Computed values

Q: What does r2SCAN+rVV10 give for (Ga, P)-codoped t-Hf₀.₅Zr₀.₅O₂ (P42/nmc) with dopants on 6.25% and 6.25% of cation sites, respectively (unstressed, disorder represented by a single Hf₁₄Zr₁₄Ga₂P₂O₆₄ quasirandom cell) (remark: the tetragonal cell is distorted, and is tetragonal only on average)?
A: The effective coordination number of Ga is 4.9, the average bond distance of Ga to its bonded neighbors is 1.934 Å, the effective coordination number of Hf is 6.3, the average bond distance of Hf to its bonded neighbors is 2.117 Å, the effective coordination number of Zr is 6.6 and the average bond distance of Zr to its bonded neighbors is 2.142 Å.